DFT results

Ta3S2 in I4/mmm / rev-vdW-DF2 (remark: without LO-TO splitting) / highest zone-center phonon 304 cm⁻¹
IrPt₄ in I4/m, No. 87, uniaxial strain ∥ [110]: +2% / DFT-PBEsol (remark: without LO-TO splitting) / highest zone-center phonon 181 cm⁻¹
Bi₂ScAlO₆ in R3, No. 146, biaxially strained by +1.5% in the (0001) plane / DFT-PBEsol / volume 12.5 Å³ per atom
TaRu₅ in Cmmm, No. 65 / HSE12s / bulk modulus 328 GPa
Ga₃NAs₂ in I-4m2, No. 119 / DFT-PBEsol (remark: without LO-TO splitting) / highest zone-center phonon 436 cm⁻¹
InGa₃AsBi₃ in Amm2, No. 38, +1% biaxial (001) strain at constant perpendicular cell length / MACE-MPA-0+D3(BJ) (machine-learned potential) (remark: without LO-TO splitting) / highest zone-center phonon 209 cm⁻¹
LaZnSi in Pmmm, No. 47 / PET-MAD-S 1.6 (machine-learned potential) / formation energy -0.70 eV per atom
Fe₂SiGe in P4/mmm, No. 123 / DFT-PBEsol / elastic Debye temperature 498.0 K